tetragonal GaAl$_2$ZnLa in I4mm, #107
functional: PET-OMAD-S (machine-learned potential)
volume: 19.3 A^3/atom